Crystal  Theory  Remark  Result
a-SiO₂/a-HfO₂ heterostructure with a ternary oxide interlayer of 75 cation% Sn and 25 cation% Ge  DFT-r2SCAN  a learned potential made the glass  threshold shift 0.030 V; added thickness 2.75 Å; energy per cation from its crystalline oxide 0.700 eV
Fm-3m Au(111)/Fd-3m MgSc₂S₄(110) interface  r²SCAN+rVV10  -  shortest distance across 2.40 Å; interface dipole 0.345 eV